Computed values

[r2SCAN meta-GGA] tetragonal magnesium ruthenium antimonide (MgRu2Sb2) (space group No. 139), 121Sb Mössbauer effect: Sb isomer shift δ (vs. InSb) = 1.46 mm/s, quadrupole coupling eQV_zz at the Sb site = -3.76 mm/s, Vzz(Sb) = 8.58 ×10²¹ V/m², quadrupole asymmetry parameter for antimony = 0.00
[r2SCAN meta-GGA] monoclinic manganese nickel antimonide (MnNi4Sb) (space group No. 12), 121Sb Mössbauer effect: Sb isomer shift δ (vs. InSb) = 2.99 mm/s, quadrupole coupling eQV_zz at the Sb site = 2.02 mm/s, Vzz(Sb) = -4.61 ×10²¹ V/m², quadrupole asymmetry parameter for antimony = 0.71
[r2SCAN+rVV10] Ag2SbTe5 (space group P-1), 121Sb Mössbauer spectrum: Sb isomer shift δ (vs. InSb) = -4.02 mm/s, quadrupole coupling eQV_zz at the Sb site = -2.96 mm/s, Vzz(Sb) = 6.75 ×10²¹ V/m², quadrupole asymmetry parameter for antimony = 0.04
[r2SCAN+rVV10] triclinic C20H22AuF6N2O6Sb (space group No. 2), 121Sb Mössbauer effect: Sb isomer shift δ (vs. InSb) = 9.90 mm/s, quadrupole coupling eQV_zz at the Sb site = 0.39 mm/s, Vzz(Sb) = -0.90 ×10²¹ V/m², quadrupole asymmetry parameter for antimony = 0.91
[r2SCAN+rVV10] Ho4Sb3 (space group I-43d), 121Sb Mössbauer spectrum: Sb isomer shift δ (vs. InSb) = 1.75 mm/s, quadrupole coupling eQV_zz at the Sb site = -3.55 mm/s, Vzz(Sb) = 8.10 ×10²¹ V/m², quadrupole asymmetry parameter for antimony = 0.00
[r2SCAN meta-GGA] tetragonal Sc4Ge2Sb (space group No. 122), 121Sb Mössbauer effect: Sb isomer shift δ (vs. InSb) = 1.50 mm/s, quadrupole coupling eQV_zz at the Sb site = -3.42 mm/s, Vzz(Sb) = 7.80 ×10²¹ V/m², quadrupole asymmetry parameter for antimony = 0.00
[r2SCAN meta-GGA] tetragonal hafnium iron palladium antimonide (Hf2FePdSb2) (space group No. 122), 121Sb Mössbauer effect: Sb isomer shift δ (vs. InSb) = 2.82 mm/s, quadrupole coupling eQV_zz at the Sb site = 2.00 mm/s, Vzz(Sb) = -4.55 ×10²¹ V/m², quadrupole asymmetry parameter for antimony = 0.86
[r2SCAN meta-GGA] stibiocolumbite (NbSbO4), 121Sb Mössbauer effect: Sb isomer shift δ (vs. InSb) = -5.20 mm/s, quadrupole coupling eQV_zz at the Sb site = 15.00 mm/s, Vzz(Sb) = -34.2 ×10²¹ V/m², quadrupole asymmetry parameter for antimony = 0.24
[r2SCAN meta-GGA] SrCo4Sb12 (space group Im-3), 121Sb Mössbauer spectrum: Sb isomer shift δ (vs. InSb) = -0.87 mm/s, quadrupole coupling eQV_zz at the Sb site = 6.43 mm/s, Vzz(Sb) = -14.7 ×10²¹ V/m², quadrupole asymmetry parameter for antimony = 0.47
[r2SCAN meta-GGA] trigonal chromium manganese antimonide (CrMnSb2) (space group No. 164), 121Sb Mössbauer effect: Sb isomer shift δ (vs. InSb) = 0.46 mm/s, quadrupole coupling eQV_zz at the Sb site = -0.64 mm/s, Vzz(Sb) = 1.45 ×10²¹ V/m², quadrupole asymmetry parameter for antimony = 0.00
[r2SCAN+rVV10] hexagonal lanthanum rhodium antimonide (LaRhSb) (space group No. 194), 121Sb Mössbauer effect: Sb isomer shift δ (vs. InSb) = 1.89 mm/s, quadrupole coupling eQV_zz at the Sb site = 0.33 mm/s
[r2SCAN meta-GGA] trigonal Tl2Al2Sb2O7 (space group No. 164), 121Sb Mössbauer effect: Sb isomer shift δ (vs. InSb) = -1.10 mm/s, quadrupole coupling eQV_zz at the Sb site = 14.91 mm/s, Vzz(Sb) = -34.0 ×10²¹ V/m², quadrupole asymmetry parameter for antimony = 0.00
[r2SCAN meta-GGA] cubic Ni21Sb2P6 (space group No. 225), 121Sb Mössbauer effect: Sb isomer shift δ (vs. InSb) = 0.67 mm/s, quadrupole coupling eQV_zz at the Sb site = 0.00 mm/s
[r2SCAN+rVV10] monoclinic yttrium bismuth antimonide (Y4Bi3Sb) (space group No. 13), 121Sb Mössbauer effect: Sb isomer shift δ (vs. InSb) = 1.51 mm/s, quadrupole coupling eQV_zz at the Sb site = 0.08 mm/s
[r2SCAN meta-GGA] orthorhombic RuSbTe (space group No. 31), 121Sb Mössbauer effect: Sb isomer shift δ (vs. InSb) = -0.31 mm/s, quadrupole coupling eQV_zz at the Sb site = 12.71 mm/s, Vzz(Sb) = -29.0 ×10²¹ V/m², quadrupole asymmetry parameter for antimony = 0.77
[r2SCAN meta-GGA] SrGaSbO (space group P63mc), 121Sb Mössbauer spectrum: Sb isomer shift δ (vs. InSb) = 0.86 mm/s, quadrupole coupling eQV_zz at the Sb site = 5.89 mm/s, Vzz(Sb) = -13.4 ×10²¹ V/m², quadrupole asymmetry parameter for antimony = 0.00
[r2SCAN+rVV10] orthorhombic Sb(SeH)Se (space group No. 62), 121Sb Mössbauer effect: Sb isomer shift δ (vs. InSb) = -6.06 mm/s, quadrupole coupling eQV_zz at the Sb site = 9.16 mm/s, Vzz(Sb) = -20.9 ×10²¹ V/m², quadrupole asymmetry parameter for antimony = 0.05
[r2SCAN meta-GGA] tetragonal lanthanum iridium gallium antimonide (La2Ir4Ga3Sb) (space group No. 115), 121Sb Mössbauer effect: Sb isomer shift δ (vs. InSb) = 2.24 mm/s, quadrupole coupling eQV_zz at the Sb site = 2.31 mm/s, Vzz(Sb) = -5.27 ×10²¹ V/m², quadrupole asymmetry parameter for antimony = 0.00
[r2SCAN meta-GGA] Ra2GdSbO6 (space group Fm-3m), 121Sb Mössbauer spectrum: Sb isomer shift δ (vs. InSb) = 8.07 mm/s, quadrupole coupling eQV_zz at the Sb site = 0.00 mm/s
[r2SCAN meta-GGA] RbSb(PO4)2 (space group P-3), 121Sb Mössbauer spectrum: Sb isomer shift δ (vs. InSb) = 9.40 mm/s, quadrupole coupling eQV_zz at the Sb site = 0.37 mm/s, Vzz(Sb) = -0.83 ×10²¹ V/m², quadrupole asymmetry parameter for antimony = 0.00
[r2SCAN+rVV10] trigonal Sn3Sb2Se6 (space group No. 147), 121Sb Mössbauer effect: Sb isomer shift δ (vs. InSb) = -4.66 mm/s, quadrupole coupling eQV_zz at the Sb site = 7.96 mm/s, Vzz(Sb) = -18.2 ×10²¹ V/m², quadrupole asymmetry parameter for antimony = 0.00
[r2SCAN+rVV10] tetragonal strontium palladium antimonide (SrPdSb) (space group No. 109), 121Sb Mössbauer effect: Sb isomer shift δ (vs. InSb) = 1.41 mm/s, quadrupole coupling eQV_zz at the Sb site = 1.31 mm/s, Vzz(Sb) = -2.98 ×10²¹ V/m², quadrupole asymmetry parameter for antimony = 0.66
[r2SCAN+rVV10] orthorhombic GST-124 (space group No. 55), 121Sb Mössbauer effect: Sb isomer shift δ (vs. InSb) = -4.31 mm/s, quadrupole coupling eQV_zz at the Sb site = 8.02 mm/s, Vzz(Sb) = -18.3 ×10²¹ V/m², quadrupole asymmetry parameter for antimony = 0.15
[r2SCAN+rVV10] monoclinic KSbS2 (space group No. 13), 121Sb Mössbauer effect: Sb isomer shift δ (vs. InSb) = -4.11 mm/s, quadrupole coupling eQV_zz at the Sb site = 11.68 mm/s, Vzz(Sb) = -26.7 ×10²¹ V/m², quadrupole asymmetry parameter for antimony = 0.72